Computed values

a free-standing (001) film of 8 cation layers cut from polar orthorhombic (Pca21) HfO2, polar axis c, with 1 × (OH⁻ added on the positive face and H⁺ added on the negative face) per 26 Å² cell by r2SCAN+rVV10 (remark: not checked against measurements; sensitive to the arrangement of H; the k-mesh can miss a band edge) -> ionization potential of the positively poled surface 6.68 eV, ionisation energy at the polarisation's negative face 6.39 eV, electron affinity of the positive polar surface 2.70 eV, E$_{vac}$ − E$_{CBM}$ at the negative polar face 2.41 eV, theoretical VBM–CBM gap (counting any surface states) 4.0 eV
freestanding ZrO$_2$ membrane with (010) faces and 2 cation layers, derived from the monoclinic P21/c polymorph, clean surface by HSE06 on r2SCAN+rVV10 geometries (remark: this method missed its lab check; it may have no barrier to the lower form; only metastable; the k-mesh can miss a band edge) -> ionisation energy from the bulk band edge (face with the higher vacuum level) 8.32 eV, bulk-referenced ionization potential on the side with the lower vacuum level 8.31 eV